[r²SCAN+rVV10] ordered MnSe1.5S0.5 [P-3m1]: density of states at the Fermi energy = 0.24 per eV per atom
[r2SCAN meta-GGA] Ca2NiCu4Ga3 [P-4m2]: density of states at the Fermi energy = 0.47 per eV per atom
[r2SCAN meta-GGA] SrRh6SiSb3 [P-6m2]: density of states at the Fermi energy = 0.36 per eV per atom
[r2SCAN meta-GGA] MnZr2S4 [Cm]: density of states at the Fermi energy = 0.24 per eV per atom
[r2SCAN meta-GGA] Sc2MnZn16 [R3m]: density of states at the Fermi energy = 0.30 per eV per atom
[r2SCAN meta-GGA] NdCo2Si2 [I4/mmm]: density of states at the Fermi energy = 0.47 per eV per atom
[r2SCAN meta-GGA] NbIrZn [P-62m]: density of states at the Fermi energy = 0.75 per eV per atom
[r2SCAN meta-GGA] Mg4ZrAg [P4/mmm]: density of states at the Fermi energy = 0.46 per eV per atom
[r2SCAN meta-GGA] Sc3Mg12Ag [P4/mmm]: density of states at the Fermi energy = 0.55 per eV per atom
[r2SCAN meta-GGA] Ba3Ag2Zn3 [Cmcm]: density of states at the Fermi energy = 0.76 per eV per atom
[r2SCAN meta-GGA] La4AuZn [Pnma]: density of states at the Fermi energy = 0.99 per eV per atom
[r2SCAN meta-GGA] Sr3Ag4Sn4 [Immm]: density of states at the Fermi energy = 0.54 per eV per atom
[r2SCAN meta-GGA] Ti3CrIr12 [P4/mmm]: density of states at the Fermi energy = 0.61 per eV per atom
[r2SCAN meta-GGA] Y2Cu4P5 [I4/mmm]: density of states at the Fermi energy = 0.25 per eV per atom
[r²SCAN+U] Ba3Mn2WO9 [P-3m1]: density of states at the Fermi energy = 0.025 per eV per atom
[r2SCAN meta-GGA] Hf3Co2Au [P4/mmm]: density of states at the Fermi energy = 0.62 per eV per atom